Compound; Space group; Case; Functional; Remark; Result
added fluorine atom in amorphous Ta50N32O18; -; one cell, deepest site, nearby atoms: Ta 2.13 Å, Ta 2.14 Å, N 2.46 Å, ZPE omitted; PBEsol on rescaled r²SCAN geometries; "not checked against measurements; a cell of the glass isn't fully settled; a learned potential made the glass"; solution energy E_s per dissolved atom at the energetically preferred site, from F2 gas -4.61 eV
Cd-substituted ZnO in the layered hexagonal phase, kept flat, with Cd at 8.33% cation-site occupancy; -; epitaxially strained to the (0001) plane of the wurtzite phase at +2% biaxial strain, single Zn44Cd4O48 SQS; r²SCAN+rVV10; -; "average AIM (Bader) charge of Zn 1.31 e; average AIM (Bader) charge of Cd 1.23 e; average AIM (Bader) charge of O -1.30 e"
wurtzite ZnO; P63mc; Tc on Zn's site, charge +1, spin 2, about Cs symmetry, nucleus: Zn with 4 O at 1.93 to 2.03 Å, 2.99 Å from the atom with the most spin, mean of 2 alike; PBEsol on HSE06 geometries; -; "⁶⁷Zn electric quadrupole coupling e²qQ/h 21.7 MHz; local spin population from Voronoi analysis 0.012 electrons"
a-Si3N4 with NH2 and NH surface densities of 4.3 and 4.3 nm⁻²; -; band of the antisymmetric N-H stretch of hydrogen-bonded NH2 bonded to Si (one mode per cell) at the reacting site before the step N-H* + SiMe3(NMe2) → N-SiMe3* + HNMe2, 1.2 nm² per periodic cell; r²SCAN+rVV10; "such values missed their lab check in r2SCAN+rVV10; one small patch, and a learned potential made the glass"; "harmonic vibrational frequency 3643 cm^-1; harmonic wavenumber with deuterium substituted for hydrogen 2690 cm^-1"
Sn_Pd substitutional defect in amorphous Pd80Si20; -; arithmetic mean over sites; PBEsol on r²SCAN geometries; "the same calculation in r2SCAN missed its lab check; a learned potential made the glass; some hops differ from the host atom's; sites were chosen for an easy hop of the host's atom"; E_a(vacancy hop) − E_a(Pd self-hop), from barrier difference minus vacancy binding -0.35 eV
amorphous indium gallium zinc oxide with an atomic ratio of In:Ga:Zn = 2:3:1; -; "In atom (bonded to 4 O; to 5 O without the defect; 2.35 Å from the defect) at an O vacancy (charge +2; the missing O was bonded to 2 In and 1 Ga; nearest metals In at 2.1 Å, In at 2.4 Å, Ga at 2.8 Å, Ga at 3.1 Å and Zn at 3.3 Å)"; DFT (r2SCAN); "not checked against measurements; a learned potential made the glass; includes a lasting rearrangement of the glass; without the cell's charged background, about 0.2 eV higher per unit of positive charge; with the core hole its sign may differ"; "In 1s binding energy shift in the initial-state approximation, relative to the In mean in the pristine film 0.74 eV; defect-induced initial-state shift in the In 1s binding energy of the same atom 0.37 eV"
wurtzite BeO; -; gold incorporated on the beryllium sublattice (Au(Be)); DD-RSH-CAM; "a further charge may be stable; this method missed its lab check"; lowest charge state that is stable -3 e
(101) surface of α-cristobalite SiO2 with 4.9 Q³ silanols/nm²; -; "band of the rock of CH3 bonded to C (mixed with the rock of CH2 bonded to C and N; the 4th highest in wavenumber of 7 such; 3 modes per cell) at the reacting site after the step O-H* + Hf(NEt2)4 → O-Hf(NEt2)3* + HNEt2, 1.6 nm² per periodic cell"; r²SCAN+rVV10; "such values missed their lab check in r2SCAN+rVV10; the product may have lower forms"; "intensity-weighted band centre (harmonic) 782 cm^-1; harmonic wavenumber with deuterium substituted for hydrogen 583 cm^-1"
amorphous In-Zn oxide (In:Zn = 1:3); -; "O atom (bonded to 1 In and 3 Zn; 3.55 Å from the defect) at an O vacancy (charge 0; the missing O was bonded to 2 In and 1 Zn; nearest metals Zn at 1.2 Å, In at 1.9 Å, In at 2.1 Å, Zn at 3.2 Å and Zn at 3.4 Å)"; HSE06 on r²SCAN geometries; "such values missed their lab check; a learned potential made the glass; the sign means little, as η is near 1"; C_Q (e²qQ/h) of ¹⁷O -2.16 MHz
aluminum arsenide AlAs; -; tellurium incorporated on the arsenic sublattice (Te(As)), charge +1, atom: As with 4 Al at 2.43 to 2.46 Å, 4.1 Å from the defect; PBEsol ΔSCF on r²SCAN geometries; "such values missed their lab check; one k-point can split like atoms by about 0.3 eV"; As 3d core-level shift (CLS) referenced to the ideal bulk crystal 0.33 eV
Ti2AlC; P63/mmc; F trapped at a vacancy of Ti; RPBE on rescaled r²SCAN geometries; "not checked against measurements; the lone vacancy reconstructs, with one Al atom moved from its own site to a site of Ti"; "log₁₀ c_v for 50% F trapping at 100 °C (c_v in vacancies per host atom) -24.0; log₁₀ c_v for 50% F trapping at 400 °C (c_v in vacancies per host atom) -13.3; log₁₀ c_v for 50% F trapping at 800 °C (c_v in vacancies per host atom) -8.4"
interstitial O near the interface of SiO2 on Si(111); -; 9.0 Å into the Si from interface 2, bonded to 2 Si at charge 0; TASK; "one site in one model; shallow levels aren't counted"; stable charge state throughout the Si band gap 0.00 e
amorphous indium gallium zinc oxide with an atomic ratio of In:Ga:Zn = 5:1:3; -; "O atom (neighbours In at 2.02 Å (which has 4 O), In at 2.17 Å (6 O), In at 2.18 Å (6 O); 3.15 Å from the defect) at an O vacancy with one H 2.3 Å away (charge 0; as H on metal; the missing O was bonded to 3 In and 1 Zn; the metals nearest to the vacant site are In at 1.9 Å, In at 2.0 Å, In at 2.7 Å, Zn at 2.7 Å and In at 3.4 Å)"; DFT (r2SCAN); "a learned potential made the glass; the structure isn't a minimum in HSE06; this form is never the stable one in HSE06"; "s-like net spin within the atom's PAW radius 0.005 electrons; spin-up minus spin-down p occupancy of the atom's PAW sphere 0.063 electrons"
the reaction CH3CCH3* → CH3CCH2* + H* on Al/Cu-terminated η2-CuAl(001) (axes b < c < a); -; -; harmonic transition-state theory on optB88-vdW//rev-vdW-DF2; the same calculation in rev-vdW-DF2 missed its lab check on barriers; "200 °C forward rate constant, log10(k/s⁻¹) 3.9; 300 °C forward rate constant, log10(k/s⁻¹) 5.7; 400 °C forward rate constant, log10(k/s⁻¹) 6.9; log10 of the backward rate constant in site⁻¹ s⁻¹ at 300 °C and unit coverages 5.5"
reaction AlH3(N(CH3)3)* → AlH2(N(CH3)3)* + H* on Mo(110) precovered with 2.3 (Cp) per nm²; -; slab cell with a surface area of 1.75 nm²; harmonic transition-state theory on rev-vdW-DF2; "this method missed its lab check on clean surfaces' barriers; may be too fast, as any rise to the separated fragments isn't counted"; decadic logarithm of the reactive sticking coefficient at 300 °C in the absence of blocking by the layer 0.0
zinc-blende BAs; -; carbon incorporated on the arsenic sublattice next to carbon incorporated on the arsenic sublattice (C(As)–C(As)), charge 0, Cs symmetry, local vibrational mode: the 12th highest of 12 found about its light atoms, in a phonon gap; DFT (r2SCAN); "its lab check passed, but had no case like this; the structure may be metastable in r2SCAN; a nearby empty level may soften the modes too much; further local modes may be missing"; "harmonic isotopic shift Δν of the doubly labelled ¹³C₂ defect relative to the ¹²C₂ defect -4.2 cm^-1; harmonic isotope shift for ¹¹B → ¹⁰B at a B atom 1.59 Å from the defect's C 7.2 cm^-1"
Ni-Al compound NiAl; No. 221; vacancy-mediated migration of yttrium, occupying the Al lattice site, associated with a missing Al atom; PBEsol on r²SCAN geometries; "not checked against measurements; activation energies built on it missed their lab check"; "migration barrier in all three dimensions 2.41 eV; highest saddle-point energy for solute jumps, relative to the most stable solute–vacancy pair 2.41 eV"
prereaction complex for the ligand exchange Ti(CH3)Cl3(g) + AlCl3(g) → TiCl4(g) + Al(CH3)Cl2(g); -; multiplicity: singlet; PBE0-D3(BJ)//ωB97X-D3(BJ); not checked against measurements; H(298 K) − ΣH(free reactants, 298 K) -75.3 kJ mol⁻¹
normal Si-Si bond with an extra F atom near the interface of SiO2 on the (001) face of Si0.75Ge0.25 strained to Si; -; z = 1.5 Å into Si0.75Ge0.25, with z = 0 at interface 1; DFT (r2SCAN); "one site in one model; one charge is only metastable; the passivant doesn't stay bonded at the defect; the defect moves or rebonds away from this site; its depth differs with its charge; the same calculation in HSE06 missed its lab check"; E(+1/0) − E_V, with E_V of Si0.75Ge0.25 -0.21 eV
bare AlAs(110) surface; -; neutral Ge atom on Al's site, in-plane supercell area 1.36 nm²; r²SCAN+rVV10; this method missed its lab check; "segregation energy, 6th atomic layer → first (top) atomic layer (negative = favourable) -0.94 eV; total-energy difference E_2nd layer − E_6th layer -0.27 eV; segregation energy from the 6th to the 3rd atomic layer, negative if favorable -0.25 eV; E_seg(6→4), negative = favourable -0.12 eV"
α-Al2O3; -; carbon incorporated on the oxygen sublattice next to zirconium incorporated on the aluminum sublattice (C(O)–Zr(Al)), charge 0, spin 1/2, about C1 symmetry, nucleus: Zr with 5 O at 2.00 to 2.18 Å and 1 C at 2.04 Å, part of the defect, 2.04 Å from the atom with the most spin; hybrid DFT (HSE06); "the isotropic part is numerically unsure by about 3 MHz; the isotropic part lacks core polarization"; "A(⁹¹Zr) principal value (smallest in magnitude) -156 MHz; A(⁹¹Zr) principal value (middle in magnitude) -158 MHz; A(⁹¹Zr) principal value (largest in magnitude) -229 MHz"
HfZrO4; Pc; La on Zr's site next to N on O's site, an ordered alloy, in its lowest form at each charge; hybrid DFT (HSE06); not checked against measurements; "relaxation volume in charge state +2 with the Fermi level at the valence band maximum 18.2 Å^3; charge-state +2 relaxation volume, Fermi level pinned to the conduction band edge 21.7 Å^3; rate of change of the formation energy with equibiaxial tensile strain in (001), charge +2, Fermi level at the top of the valence band -389 meV/%; strain derivative of the defect formation energy under uniaxial tension along [100], charge state +2, Fermi level at the VBM -83 meV/%"
Ge4SeS3; No. 2; silicon in an interstitial position (Si(i)), chemically ordered alloy; hybrid DFT (HSE06); "a lower state may be missing; a further charge may be stable; this method missed its lab check"; lowest charge state that is stable -2 e
magnesium oxide MgO; -; nitrogen incorporated on the oxygen sublattice next to scandium incorporated on the magnesium sublattice (N(O)–Sc(Mg)), charge 0, C4v symmetry, atom: the defect's N, with 1 Sc and 5 Mg as neighbours; DFT (r2SCAN); -; "largest wavenumber from the one-atom partial Hessian (rest of the lattice frozen) 678 cm^-1; Einstein wavenumber along the intermediate principal axis (all other atoms fixed) 570 cm^-1; Einstein wavenumber along the softest principal axis (all other atoms fixed) 569 cm^-1"
gallium arsenide GaAs; -; iridium incorporated on the gallium sublattice (Ir(Ga)), M_tot = 0 μ_B at q = +2, M_tot = 1 μ_B at q = +1; hybrid DFT (HSE06); such energies were too low in their lab check; "vertical optical emission energy, conduction band to defect, charge +2 before capture 1.08 eV; vertical excitation energy from the VBM to the defect level, initial charge state +2 0.27 eV"
InGaZnO4; -; recoiling O atom, layered, Ga/Zn-ordered structure, axes b < a < c, bonded to 1 Ga and 3 In, 182-atom cell at 0 K, kicked about 3° off [001], 56° from pointing at a bonded neighbour, on a line that passes 1.7 Å from the O atom 4.5 Å ahead, one trajectory after a recoil of 15.7 eV; DFT (r2SCAN); "not checked against measurements; may be off, as a trajectory didn't conserve energy well"; max. PE over trajectory frames (perfect lattice taken as zero) 11.78 eV
m-HfO2; -; niobium incorporated on the hafnium sublattice next to silicon incorporated on the hafnium sublattice (Nb(Hf)–Si(Hf)), M_tot = 1 μ_B at q = -2, M_tot = 2 μ_B at q = -3; DFT (r2SCAN); "may be a broken-symmetry spin state; the pair isn't bound at some charges; such barriers missed their lab check, and real ones can be far lower"; classical barrier for electron capture at charge state -2 (configuration-coordinate diagram) 0.20 eV
In2O3 in the amorphous phase; -; "O atom (bonded to 3 In; 3.55 Å from the defect) at interstitial H (charge +1; as a hydroxyl; nearest metals In at 2.6 Å, In at 2.7 Å, In at 3.1 Å, In at 3.3 Å and In at 3.4 Å)"; DFT (r2SCAN); "not checked against measurements; a learned potential made the glass; includes a lasting rearrangement of the glass; without the cell's charged background, about 0.2 eV higher per unit of positive charge; with the core hole its sign may differ"; "O 1s binding energy shift in the initial-state approximation, relative to the O mean in the pristine film -0.11 eV; defect-induced initial-state shift in the O 1s binding energy of the same atom -0.08 eV"
interstitial N at the coincidence interface of C54 TiSi2(001) with N-terminated TiN(111); -; solute coverage of one atom per 1.38 nm², surface unit cells matched 7:19, relative rotation 4.2°, -3.1% and -3.6% strain on TiN, a < b < c setting; RPBE; "the same calculation in r2SCAN missed its lab check; an idealized interface, with no sites tried inside the TiN; may depend strongly on the coverage; the host has moments that may be an artifact; the conductor would break within itself first; the fracture surfaces are metastable"; ΔW_sep per solute atom (Rice-Wang), solute on the TiN fracture surface, negative for embrittlement 0.62 eV
indium zinc oxide (amorphous, 1 In per 2 Zn); -; "Zn atom (bonded to 5 O; 3.18 Å from the defect) at an O vacancy holding two H (charge +2; as one H on metal and a hydroxyl; the missing O was bonded to 2 In and 2 Zn; nearest metals Zn at 1.9 Å, In at 2.4 Å, Zn at 2.7 Å, In at 2.7 Å and Zn at 3.1 Å)"; DFT (r2SCAN); "such values missed their lab check; a learned potential made the glass"; "C_Q(⁶⁷Zn) -20.7 MHz; η (EFG) 0.77"
thermal ALD of CuAl2 on Al-terminated θ-CuAl2(001) from Cu(hfac)(vtms), then Al(CH3)3, then H2; -; doses: 10 Pa for 2 s then 100 Pa for 10 s then 100 Pa for 10 s, with 5 s purges, hfac: hexafluoroacetylacetonate, vtms: vinyltrimethylsilane, SiC5H12; a mean-field microkinetic model on r²SCAN+rVV10//rev-vdW-DF2 (worse than guessing on published processes); "this model missed its lab check; the model has no sink for the precursor's carbon, so any that stays limits growth; saturation is unsure, as dense layers rebuild the surface; no growth of CuAl2, with solid C favoured; that may be false, as this functional puts deposition too far uphill"; net Cu GPC at 200 °C 0.0084 atoms/nm²
4H-SiC; -; vanadium incorporated on the silicon sublattice next to a missing carbon atom, energetically preferred configuration in each charge state; hybrid DFT (HSE06); not checked against measurements; "shift of the defect formation energy on +1.5% hydrostatic volume change, q = -1, Fermi level pinned at the valence band maximum 24 meV; formation enthalpy change of the defect in charge state -1 with -2% equibiaxial strain in the (001) plane, Fermi energy at the valence-band edge 174 meV; formation enthalpy change of the defect in charge state -1 with +2% equibiaxial strain in the (001) plane, Fermi energy at the valence-band edge -446 meV; formation enthalpy change of the defect in charge state -1 with uniaxial loading along [100] to -1% strain, preferred orientation, Fermi energy at the valence-band edge -20 meV; formation enthalpy change of the defect in charge state -1 with uniaxial loading along [100] to +1% strain, preferred orientation, Fermi energy at the valence-band edge -109 meV"